| Formula | System | Functional | Remark | 0/-1 transition energy with respect to the valence-band top of monoclinic HfO$_{2}$ [eV] |
|---|---|---|---|---|
| interstitial O near the interface of monoclinic HfO2(001) on amorphous SiO2 | 0.1 Å into the amorphous SiO2 from interface 2, bonded to 2 Si at charge 0, bonded to 2 Si at charge -2 | r²SCAN | one site in one model; a metastable level in HSE06; the defect moves or rebonds away from this site; its depth differs with its charge; the same calculation in HSE06 missed its lab check | 1.36 |